According to r²SCAN, with independent particles, Al2Ru3Sc (space group Cmmm, #65) has a film extinction coefficient at 193 nm of 2.12 and an index of refraction of the film at 193 nm of 1.69.